DFT results

Crystal; Case; Method; Remark; BE(Mg 2p3/2) relative to E_vac of the surface prior to adsorption (single-line experimental calibration) [eV]
bare MgO(100); "surface Mg atom (bonded to 5 O, and to Cl of the adsorbate; level with the adsorbate-free surface's top heavy atom) beside the adsorbed product of the step Si2Cl6 → SiCl3* + SiCl3* (SiCl3 = trichlorosilyl), coverage 0.71 per nm²"; PBEsol ΔSCF on r²SCAN+rVV10 geometries; "its lab check passed, but had no case like this; its calibration, in a metal, may not carry over; the product may have lower forms"; 53.88